Computed values

CdMg2Se3 [Cc] was studied in r2SCAN and r2SCAN+rVV10, where its largest linear electro-optic coefficient equals 2.10 pm/V, its maximum n³r equals 22.4 pm/V and its maximum n³r/ε with ε along the applied field equals 2.98 pm/V.
TbBS3 [Pna21] was studied in DFT (r2SCAN), where its largest linear electro-optic coefficient equals 3.29 pm/V, its maximum n³r equals 52.6 pm/V and its maximum n³r/ε with ε along the applied field equals 3.76 pm/V.
Zn2SiSe4 [I-42m] was studied in DFT (r2SCAN), where its largest linear electro-optic coefficient equals 3.67 pm/V, its maximum n³r equals 55.9 pm/V and its maximum n³r/ε with ε along the applied field equals 6.23 pm/V.
Within DFT (r2SCAN), BiMg2ScO6 [R3] is found to have a largest linear electro-optic coefficient of 4.56 pm/V, a maximum n³r of 42.1 pm/V and a maximum n³r/ε with ε along the applied field of 3.00 pm/V.